Calculated properties

## trigonal ZrSn2Se6 (No. 162), 2D sheet, 1 layer
DFT-r2SCAN results
E_vac − E_CBM: 5.78 eV

## monoclinic ordered Si0.5Ge0.1Sn0.4 (No. 5)
DFT-HSE06 results
theoretical widest band gap in the vicinity of the Fermi level: 0.530 eV
theoretical energy gap between occupied and unoccupied states: 0.530 eV

## tetragonal AgCu4Al2 (No. 139)
DFT-r2SCAN results
atomic volume: 13.0 Å³/atom

## tetragonal Ni5ZnP (No. 123), Te substituting for P (Te_P), 1 in 4
HISS results
DOS near EF (about ±0.4 eV): 0.392 states/eV per atom

## monoclinic SrCu12 (No. 12), neutral native Sr interstitial (Sr_i), 26-atom cell, Cu-rich
SevenNet-0 (machine-learned potential) results
formation enthalpy: 4.14 eV

## monoclinic W5Mo4 (No. 12), (100) surface plane, 9.4 Å film
DFT-HSE06 results
remark: doubtful: it includes the strain energy of another functional's geometry
surface energy σ: 4.32 J/m^2

## rhombohedral Ru5Ni (No. 155)
DFT-PBEsol results
remark: without LO-TO splitting
highest phonon wavenumber at q = 0 (without LO–TO splitting): 266 cm^-1

## tetragonal Mn3Co (No. 123)
MEAM (force field) results
lowest zone-center optical phonon frequency (negative if imaginary): 166.5 cm^-1